Calculated properties

Task: estimate the r2SCAN ΔSCF on r2SCAN+rVV10 geometries result for a C atom (bonded to H, 2 C and Sc; C-C 1.41 Å, C-Sc 2.49 Å; one of 10 alike) of intact adsorbed ScCp3 on α-cristobalite SiO2(101) with 4.9 Q³ silanols/nm² (coverage 0.61 per nm²) (remark: not checked against measurements; partly dissociated, with a bond stretched by over 18%).
Answer: core-level C 1s binding-energy shift (relative to C bonded to H, 2 C and Sc in gaseous ScCp3) -0.35 eV, initial-state part of the C 1s shift (relative to C bonded to H, 2 C and Sc in gaseous ScCp3) 0.13 eV and final-state (screening) part of the C 1s shift (relative to C bonded to H, 2 C and Sc in gaseous ScCp3) -0.48 eV